| Crystal | Space group | System | Functional | Remark | Result |
|---|---|---|---|---|---|
| TiFe3Al2 | #123 | ε_biax = -1.2% in the (001) plane | DFT-PBEsol | - | lattice constant a 2.847 Å; length of lattice vector c 8.641 Å; ρ 6.388 g cm⁻³; average nearest-neighbor distance 2.470 Å; shortest bond length from Ti to its first coordination sphere 2.479 Å; longest center-to-vertex distance in the Ti coordination polyhedron 2.479 Å |
| CaLaCo2Si4 | #38 | - | N12 | - | formation enthalpy -0.76 eV atom⁻¹ |
| Pd3Co | #194 | - | DFT-PBEsol | - | mean atomic volume 13.8 A^3/atom |
| VCo2 | #71 | - | WC | - | mean density of states in a window of roughly ±0.2 eV centred on E_F 1.414 states/eV per atom; average electron speed at the Fermi level 2.405 10⁵ m/s; spin polarization near the Fermi level -36.18 %; largest single-site spin moment (m_max) 0.782 μB |
| Ca4Co3Ir3Pb2 | #166 | - | vdW-DF | - | mean density of states in a window of roughly ±0.4 eV centred on E_F 1.016 states/eV per atom; spin polarization near the Fermi level -36.12 %; largest single-site spin moment (m_max) 1.367 μB |
| CoAg4Cu3 | #156 | - | EAM (force field) | without LO-TO splitting | highest Γ-point phonon frequency 231 cm^-1 |
| NaBa4Ta3O12 | #229 | sheared by +1.5% between the [110] and [001] axes | HSEsol+SOC | - | calculated direct band gap 4.451 eV |
| InGeP | R3m | - | r²SCAN+D3(BJ) | doubtful: it includes the strain energy of another functional's geometry | formation enthalpy 0.08 eV atom⁻¹ |
| Hf6PtAl2 | #189 | uniaxial strain ε = +0.8% along [1-100] | SevenNet-l3i5 (machine-learned potential) | - | mean atomic volume 20.4 A^3/atom |
| HfNbAg | #107 | - | MACE-MPA-0 (machine-learned potential) | - | compression modulus 121 GPa |
| SrCa3Ir2Ag2N2 | #69 | - | HSE12s | - | compression modulus 80 GPa |
| SnSb2O6 | #15 | ε_biax = -1.6% in the (001) plane | DFT-r2SCAN | - | lattice constant a 16.92 Å; b-axis length 4.774 Å; length of lattice vector c 5.579 Å; ρ 6.754 g cm⁻³; average nearest-neighbor distance 1.967 Å; shortest bond length from O to its first coordination sphere 1.895 Å |
| LiNbRuGe | #216 | - | DFT-PBEsol | - | lowest optical-branch frequency at the BZ center (negative for an imaginary mode) 194.3 cm^-1; ε_∞ (isotropic average) 25.12; static refractive index n(0) averaged over directions 5.012; linear birefringence (e-ray index minus o-ray index) 0.000 |
| ZrNbCN | #51 | ε_biax = +1% in the (001) plane | DFT-r2SCAN | - | longest center-to-vertex distance in the C coordination polyhedron 2.313 Å; strain component in the direction normal to (001) -0.554 % |
| Rb3ReO4 | #44 | uniaxial strain ε = +1.2% along [001] | r²SCAN0 | - | calculated direct band gap 4.202 eV; median energy of optical transitions 10.10 eV |
| RbBiCl6 | R-3m | - | PET-OMat-S (machine-learned potential) | - | formation enthalpy -1.10 eV atom⁻¹ |
| CH4N2Se | #113 | ε_biax = +1% in the (001) plane | HSE06+D3 | - | calculated energy band gap 4.52 eV |
| ScTiNi4Al2 | #187 | - | DFT-HSE06 | - | mean atomic volume 13.7 A^3/atom |
| Nb2Co3Cu | R-3m | +1% biaxial strain in the (10-10) plane | WC | - | calculated energy band gap 0.00 eV |
| W4IrPtNi2Al8 | Fmm2 | - | DFT-r2SCAN | - | mean atomic volume 14.2 A^3/atom |
| SrSnSe2 | Pmc21 | - | DFT-r2SCAN | - | compression modulus 35 GPa |
| Rb2RuI6 | #225 | - | MACE-MPA-0 (machine-learned potential) | - | Voigt–Reuss–Hill shear modulus 3.81 GPa; modulus of elasticity (Hill average) 9.85 GPa; C11 11.70 GPa; C12 5.93 GPa; C44 4.60 GPa; ν (Hill average) 0.291 |
| Mn3Co4Pb | #123 | - | DFT-r2SCAN | - | ρ 9.764 g cm⁻³; average nearest-neighbor distance 2.515 Å; lattice constant a 5.866 Å; length of lattice vector c 3.004 Å; mean Pb-site bond distance (CN = 8) 2.656 Å |
| LaBiIn2O6 | #31 | ε_biax = +1% in the (010) plane | DD-PBE0 | - | calculated direct band gap 4.173 eV; median energy of optical transitions 7.955 eV |